Formula, Space group, Functional, Result
monoclinic potassium uranium tin sulfide (K2USn2S6), "C2/m, #12", r2SCAN+rVV10, n(K 3p) per atom summed over filled states 6.0; mean energy of the filled potassium 3p states measured from the valence band edge -13.74 eV; n(U 6d) per atom summed over filled states 2.9; n(U 5f) per atom summed over filled states 2.7; mean energy of the filled uranium 5f states measured from the valence band edge -1.46 eV; n(Sn 5s) per atom summed over filled states 1.8
triclinic C16H13FN2O2, "P-1, #2", r2SCAN+rVV10, principal EFG component Vzz at the F site 27.3 ×10²¹ V/m²; quadrupole asymmetry parameter for fluorine 0.17
monoclinic nickel palladium silicide (NiPdSi2), "P21/m, #11", r²SCAN, volume-normalised absorption cross-section of a small spherical particle in water over 400–700 nm 13 μm²/μm³; volume-normalised absorption cross-section of a small spherical particle in water over 700–1350 nm 7.4 μm²/μm³
Nb2Ru3Al, Cmmm, r²SCAN, heat of formation -0.52 eV per atom
MgFeP2O7, P-1, r2SCAN+U, average partial charge on magnesium by Bader partitioning 1.79 e; average partial charge on iron by Bader partitioning 1.54 e; average partial charge on phosphorus by Bader partitioning 3.90 e; average partial charge on oxygen by Bader partitioning -1.59 e
monoclinic rubidium uranium plutonium selenide (Rb3UPu2Se6), "C2/m, #12", r2SCAN+rVV10, atomic volume 31.9 Å³ per atom
trigonal sodium barium terbium chloride (NaBaTbCl6), "P-31c, #163", r2SCAN+rVV10, minimum Tb–Cl interatomic distance 2.65 Å; minimum Na–Cl interatomic distance 2.75 Å; minimum Ba–Cl interatomic distance 3.07 Å
Zr4IrZn, I422, r²SCAN, N(EF) 0.95 per eV per atom